{"compound": "W2Mo2Se3STe4", "system": "isolated sheet", "method": "HSE06@PBE", "remark": "doubtful", "ionization energy [eV]": 5.64}
{"compound": "Si2CN4", "space_group": "Aea2", "system": "(100) surface, 5.5 Å film", "method": "PBE+D3", "ionization energy [eV]": 6.60}